Simulation summary

graphite (C) (P63/mmc), +3.38% shear strain between [1-100] and [11-20] | vdW-DF-cx | strain energy per atom 13.08 meV per atom | shearing stress 14.59 GPa
CaMgNH (I41md), -0.75% (100) biaxial strain | DFT (PBE) | strain energy per atom 0.722 meV per atom | average in-plane stress (tensile positive) -1.144 GPa
SnGe4Se5 (Cm), -3% (001) biaxial strain, out-of-plane dimension fixed | DFT-LDA | strain energy per atom 19.01 meV per atom | average in-plane stress (tensile positive) -4.792 GPa
Sc4AlN5 (R-3m), +1.2% (0001) biaxial strain | PET-OMAD-S (machine-learned potential) | strain energy per atom 4.469 meV per atom | average in-plane stress (tensile positive) 5.483 GPa
double perovskite Cs2AgInF6, [001] axis strained by +3%, remaining dimensions unchanged | r2SCAN meta-GGA | strain energy per atom 2.356 meV per atom | uniaxial stress (tension positive) 1.723 GPa
SiGe (Imm2), -0.5% (010) biaxial strain | PET-OMAD-S (machine-learned potential) | strain energy per atom 0.551 meV per atom | average in-plane stress (tensile positive) -0.825 GPa
TaRuIrCo (Pmmm), [010] axis strained by +3.6%, remaining dimensions unchanged | PET-OMat-S (machine-learned potential) | strain energy per atom 19.72 meV per atom | uniaxial stress (tension positive) 12.10 GPa
LaYS3 (P3m1), uniaxial [0001] strain of +1.2% | DFT (PBE) | strain energy per atom 0.369 meV per atom | uniaxial stress (tension positive) 0.412 GPa
VNbO4 (Cmmm), +1.5% (001) biaxial strain | PET-OMat-S (machine-learned potential) | strain energy per atom 4.525 meV per atom | average in-plane stress (tensile positive) 4.087 GPa
SnGeO4 (Pmn21), +2.25% shear, axes [001] and [100] | PET-OMAD-S (machine-learned potential) | strain energy per atom 1.658 meV per atom | shearing stress 2.189 GPa
CdHgZn3S5 (R3m), -1.6% (0001) biaxial strain | PET-OMat-S (machine-learned potential) | strain energy per atom 3.908 meV per atom | average in-plane stress (tensile positive) -1.782 GPa
Zr2Ti2CN3 (R-3m), +1.5% biaxial strain in the (0001) plane, other dimensions held | MACE-MPA-0 (machine-learned potential) | strain energy per atom 8.730 meV per atom | average in-plane stress (tensile positive) 8.120 GPa